Calculated properties

r2SCAN+U gives inverse spinel nickel aluminum oxide (Imma, #74) a magnetic moment per atom of 0.00 μ_B/atom.